DFT results

According to r2SCAN+U, Ni2Mn3O8 in C2/m has a local magnetic moment on Ni of -1.65 μ_B.
At the r2SCAN shifted to the HSE06 gap + SOC level, AgBiSnTe3 in P21/m shows a refractive index for 589 nm light polarised parallel to the b-axis of 4.01, a n(589 nm) at 5° from the a axis of 3.36 and a refractive index at 589 nm nearly normal to the ab plane of 5.04.
At the r²SCAN level, YCuP2 in Fmm2 shows an unscreened Drude plasma energy of 3.52 eV, a smallest eigenvalue of the unscreened plasma frequency tensor of 1.29 eV, a lowest plasmon energy ħω_pl of 17.58 eV, a total solar absorptance of an opaque surface of 55 %, a VLT (10 nm film) of 31 % and a width of the energy range where the principal components of Re ε differ in sign of 0.59 eV.
At the r2SCAN+U level, MnSnF6 in R-3 shows a magnitude of the Mn spin magnetic moment with spin-orbit coupling of 4.27 μ_B.